methylated amorphous SiO2 (a model of SiOCH), with 2.8 Si-CH3 and 1.4 OH per nm², carrying the product of O-H* + CoCp2 → O-Co(C5H5)* + CpH, reaction Co(C5H5)* + H2 → CoH* + CpH, 1.45 nm² supercell, gas pressure 10 Pa | transition-state theory on optB88-vdW//r²SCAN+rVV10 (remark: not checked against measurements; a spin crossing wasn't calculated; one patch of a glass that a learned potential made; the precursor's own reaction is doubtful; the slab may have a lower form) | Arrhenius Ea of the reaction from the adsorbed state at 250 °C: 0.67 eV | lg(k/s⁻¹) for the reaction starting from the adsorbed state, 250 °C: 5.6 | log10 of the rate constant of the reverse reaction in s⁻¹ at 250 °C: 11.8 | log10 of the site-normalized forward reaction rate in s⁻¹ at 250 °C, treating the reaction as irreversible: 0.1
pristine W(110), reaction [C3H2N2]H* + Hf(NMe2)4 → [C3H2N2]Hf(NMe2)3* + HNMe2 (Hf(NMe2)4 = tetrakis(dimethylamido)hafnium) at a full inhibitor layer of imidazole (bound by imidazole → C3H3N2* + ½ H2; 6.1 per nm²), 1.48 nm² supercell, gas pressure 10 Pa | transition-state theory on rev-vdW-DF2//r²SCAN+rVV10 (remark: not checked against measurements; with estimated vibrations) | Arrhenius Ea of the reaction from the adsorbed state at 250 °C: 1.32 eV | lg(k/s⁻¹) for the reaction starting from the adsorbed state, 250 °C: -4.2 | log10 of the rate constant of the reverse reaction in s⁻¹ at 250 °C: 12.6 | log10 γ (γ = reaction probability per collision) at 250 °C: -18.8
a-HfO2 (6.7 OH/nm²), reaction O-H* + InMe3 → O-InMe2* + CH4 (InMe3 = trimethylindium) at a full inhibitor layer of (dimethylamino)trimethylsilane (bound by SiMe3(NMe2) + H* → SiC3H9* + C2H7N; 2.5 per nm²), less one molecule per cell,, 1.19 nm² supercell, gas pressure 10 Pa | transition-state theory on HSE06-D3(BJ)//r²SCAN+rVV10 (remark: not checked against measurements; one patch of a glass that a learned potential made; with estimated vibrations) | Arrhenius Ea of the reaction from the adsorbed state at 250 °C: 0.96 eV | lg(k/s⁻¹) for the reaction starting from the adsorbed state, 250 °C: 3.9 | log10 of the rate constant of the reverse reaction in s⁻¹ at 250 °C: 4.1 | log10 γ (γ = reaction probability per collision) at 250 °C: -3.1
β-Si3N4(0001) with 6.0 Cl and 6.0 NH per nm², reaction Ru(tmm)(CO)3 → Ru(tmm)(CO)2* + CO (Ru(tmm)(CO)3 = tricarbonyl(trimethylenemethane)ruthenium), 1.50 nm² cell, gas at 10 Pa | transition-state theory on ωB97M-V//r²SCAN+rVV10 (remark: r2SCAN+rVV10 missed its lab check on sticking probabilities) | Arrhenius Ea of the reaction from the adsorbed state at 250 °C: 1.64 eV | lg(k/s⁻¹) for the reaction starting from the adsorbed state, 250 °C: -2.0 | log10 of the rate constant of the reverse reaction in s⁻¹ at 250 °C: 8.9 | log10 γ (γ = reaction probability per collision) at 250 °C: -15.9
TiN(111) capped with a complete F layer in place of the next N layer, reaction Ru(dmbd)(CO)3 → Ru(dmbd)(CO)2* + CO (Ru(dmbd)(CO)3 = tricarbonyl(2,3-dimethylbutadiene)ruthenium), 0.93 nm² supercell, gas pressure 10 Pa | transition-state theory on r²SCAN+rVV10 (remark: this method missed its lab check on sticking probabilities; a higher saddle may lie on the way; an upper limit) | Arrhenius Ea of the reaction from the adsorbed state at 250 °C: 1.73 eV | log10(ν / s⁻¹) of the reaction out of the adsorbed state at 250 °C: 13.6 | lg(k/s⁻¹) for the reaction starting from the adsorbed state, 250 °C: -3.0 | log10 γ (γ = reaction probability per collision) at 250 °C: -16.1
pristine Cu(111), reaction [C3H2N2]H* + HfCl4 → [C3H2N2]HfCl3* + HCl at a full inhibitor layer of imidazole (bound by imidazole → C3H3N2* + ½ H2; 6.1 per nm²), 1.48 nm² supercell, gas pressure 10 Pa | transition-state theory on optB88-vdW//r²SCAN+rVV10 (remark: not checked against measurements; with estimated vibrations) | Arrhenius Ea of the reaction from the adsorbed state at 250 °C: 2.18 eV | lg(k/s⁻¹) for the reaction starting from the adsorbed state, 250 °C: -8.3 | log10 γ (γ = reaction probability per collision) at 250 °C: -20.3
a-Al2O3 (7.2 OH/nm²), reaction O-H* + MoO2(acac)2 → O-MoO2(acac)* + Hacac (MoO2(acac)2 = bis(acetylacetonato)dioxomolybdenum) at a full inhibitor layer of (dimethylamino)trimethylsilane (bound by SiMe3(NMe2) + H* → SiC3H9* + C2H7N; 2.7 per nm²), 1.11 nm² supercell, gas pressure 10 Pa | transition-state theory on optB88-vdW//r²SCAN+rVV10 (remark: not checked against measurements; from a constrained structure, not a true saddle; one patch of a glass that a learned potential made; the slab has a lower form; the true top may be higher; with estimated vibrations) | Arrhenius Ea of the reaction from the adsorbed state at 250 °C: 1.24 eV | lg(k/s⁻¹) for the reaction starting from the adsorbed state, 250 °C: -1.8 | log10 of the rate constant of the reverse reaction in s⁻¹ at 250 °C: 1.4 | log10 γ (γ = reaction probability per collision) at 250 °C: -10.1
pristine Mo(110), reaction [O]* + Mo(CO)6 → [O]Mo(CO)5* + CO at a full inhibitor layer of acetic acid (bound by AcOH → C2H3O* + O* + ½ H2; 3.9 per nm²), 1.54 nm² supercell, gas pressure 10 Pa | transition-state theory on r²SCAN+rVV10 (remark: not checked against measurements; from a constrained structure, not a true saddle; the top may be a constrained point on the way into the layer; with estimated vibrations) | Arrhenius Ea of the reaction from the adsorbed state at 250 °C: 0.84 eV | log10(ν / s⁻¹) of the reaction out of the adsorbed state at 250 °C: 9.0 | lg(k/s⁻¹) for the reaction starting from the adsorbed state, 250 °C: 0.9 | log10 of the rate constant of the reverse reaction in s⁻¹ at 250 °C: 0.6 | log10 γ (γ = reaction probability per collision) at 250 °C: -11.1
bare Ru(0001), reaction CCTBA → C12H9Co2O6* + H* (by C-H scission; CCTBA = dicobalt hexacarbonyl tert-butylacetylene) at a full inhibitor layer of (dimethylamino)trimethylsilane (bound by SiMe3(NMe2) → SiC5H14N* + ½ H2; 1.9 per nm²), less one molecule per cell,, 1.57 nm² cell, gas at 10 Pa | transition-state theory on rev-vdW-DF2//r²SCAN+rVV10 (remark: not checked against measurements; an unconfirmed saddle; with estimated vibrations) | Arrhenius Ea of the reaction from the adsorbed state at 250 °C: 0.15 eV | lg(k/s⁻¹) for the reaction starting from the adsorbed state, 250 °C: 11.6 | log10 of the rate constant of the reverse reaction in s⁻¹ at 250 °C: 7.2 | log10 γ (γ = reaction probability per collision) at 250 °C: 0.0